First-principles data

## CsBeF3(100) surface in P2_12_12_1, 9.6 Å slab
HSE06 results
ionization energy: 8.37 eV

## CsKMgPb in Ama2, K-site Na, 1 out of 8
MACE-MPA-0+D3(BJ) (machine-learned potential) results
substitution energy: 0.30 eV

## Ti2TaNb3 in P-1, (010) surface, 16.0 Å film
r²SCAN results
work function: 3.67 eV

## InPd4Sb3, (010) film, about 11 Å thick (on the ordered crystal's own axes), with Bi for the outermost Sb
mBEEF results
remark: doubtful
density of states within about 0.2 eV of the Fermi level: 0.496 states/eV per atom

## La3Si2N3O4 in I-4m2, neutral N vacancy defect (site 1 of 2), 48-atom simulation cell, with respect to the elemental phases
r²SCAN+D3(BJ)-ATM results
remark: doubtful: the cell isn't fully relaxed
formation energy: 3.40 eV

## V3Ru(110) surface in Fm-3m, 10.4 Å slab
HSE06 results
theoretical band gap: 0.00 eV

## MgZnIn, (11-20) film, about 9 Å thick
optB86b-vdW results
remark: doubtful
density of states within about 0.2 eV of the Fermi level: 0.489 states/eV per atom

## Co2TeO3Cl2, O-site Se (site 2 of 2) in a sheet, 1 out of 12
GGA-PBEsol results
ionization energy: 5.99 eV

## Hf3RhCo2 in P4/mmm, neutral Co vacancy, 24-atom cell, from the pure elements
r²SCAN results
formation energy: 1.92 eV

## α-TiCu4, Ti-site Mo, 1 out of 6
r²SCAN results
density of states within about 0.4 eV of the Fermi level: 0.562 states/eV per atom

## Mg3RhPd2Ga3 in P-62m, Li substituting for Mg, 1 in 9
HSE06 results
substitution energy: 0.21 eV

## ZrSe2Cl2 in C2/m, freestanding sheet, 2 layers thick
HSE12 results
theoretical band gap: 2.53 eV

## CaMgAuIn(010) surface in Cmc2_1, 10.4 Å slab
r²SCAN results
work function: 2.80 eV

## L12 AuCu3, Au-site Zr, 1 out of 8
r²SCAN+SOC results
substitution energy: 0.35 eV

## CaIrSn in P-62m
GGA-PBEsol results
lowest optical phonon at the zone centre (negative if imaginary): 75.95 cm⁻¹

## Ca2CdSb2 in Cmc2_1
GGA-PBEsol results
formation energy: -0.81 eV per atom

## InGa2BAs4(010) surface in Cm, 9.8 Å slab
r²SCAN results
electron affinity: 4.21 eV

## FePd3Au(001) surface in C2/c, 6.7 Å slab
GGA-PBEsol results
mean distance to the nearest neighbour: 2.659 Å
distance between the film's outermost nuclei: 4.657 Å
shortest distance between two atoms: 2.578 Å

## Cd2HgTe3(010) surface in Imm2, 6.9 Å slab
MS-PBEl results
remark: doubtful: it includes the strain energy of another functional's geometry
surface energy: 0.19 J/m²

## AlBrI2 in Cm, neutral Al interstitial, 36-atom cell
r²SCAN+D3(BJ) results
largest shift of a host atom: 0.602 Å

## Ir3Rh5(110) surface in P4/mmm, 7.6 Å slab
GGA-PBEsol results
surface energy: 3.11 J/m²

## SmRu2Ge2 in I4/mmm
HSE06 results
magnetic moment: 1.05 μB per atom

## NaAgMnTe2 in P3m1, Te-site S (next to 1 Ag and 3 Mn), 1 out of 12
LDA results
remark: not the ground state
net spin moment of the cell: 30 μB
largest spin moment on one atom: 4.675 μB

## S in P3_2, substitutional Pt (site 1 of 2), 1 out of 27
MS0 results
remark: doubtful: it includes the strain energy of another functional's geometry
substitution energy: 1.39 eV

## Mg2PtPd3(100) surface in Cmmm, 6.0 Å slab
r²SCAN results
mean distance to the nearest neighbour: 2.706 Å
distance between the film's outermost nuclei: 4.082 Å
shortest distance between two atoms: 2.673 Å

## ordered Ta0.25Nb0.75Al3 in P2/m, Al-site Ge (site 1 of 6), 1 out of 24
HSE06 results
substitution energy: 0.71 eV

## CuAl8(110) surface in I4/mmm, 11.9 Å slab
LDA results
work function: 4.55 eV

## YScPt(10-10) surface in P-62m, 6.1 Å slab
r²SCAN results
work function: 2.98 eV

## La2VIr4Si3 in P-4m2, Si-site Ge (5-fold site), 1 out of 9
r²SCAN results
density of states within about 0.4 eV of the Fermi level: 0.578 states/eV per atom
spin polarisation near the Fermi level: -6.78 %
largest spin moment on one atom: 0.955 μB

## BaPdRhGe2 in I-4m2, Ag substituting for Pd, 1 in 5
r²SCAN results
lattice constant a: 4.258 Å
lattice constant c: 12.20 Å
mean distance from the doped site to its 4 nearest neighbours: 2.533 Å
change in volume per atom: 0.317 %

## Ca2BiF(001) surface in P2_1/c, 10.3 Å slab
GGA-PBEsol results
electron affinity: 2.60 eV

## Nb5Al in C2/m, Al-site Sn, 1 out of 4
r²SCAN+D3(BJ)+SOC results
substitution energy: -0.06 eV